DFT results

single Ti atom adsorbed on Ir(111) at a biaxial strain of −3% by r2SCAN+rVV10 => nearest-neighbour distance to Ir at the saddle point for the most facile hop 2.29 Å, z_TS − z_top(clean) for the lowest-barrier hop 1.90 Å, Bader charge at the saddle point of the lowest-barrier hop 1.33 e, magnitude of the Hirshfeld atomic spin population N↑ − N↓ of the adatom at the easiest hop's saddle point 0.00 μ_B